Computed values

formula  symmetry  case  method  remark  result
Al6Ag6La  C2/m, No. 12  neutral missing Ag atom (site 1 of 3), 26-atom cell, chemical potentials of the pure elements  PBEsol  -  formation enthalpy 0.87 eV
SbGaSe2Te  Pm, No. 6  two-dimensional structure, 1-layer  v2-sregTM  doubtful  ionisation energy 5.68 eV
La2SbSe  P4/mmm  neutral La vacancy (next to 2 Sb and 4 Se), 32-atom cell  r2SCAN-L  -  density of states N(E) averaged over approximately EF ± 0.4 eV 0.400 states/eV per atom
BiAu2Pd2  P4/mbm, No. 127  (1 0 0) surface plane, d_slab = 3.6 Å  HSE06  doubtful  density of states N(E) averaged over approximately EF ± 0.2 eV 0.374 states/eV per atom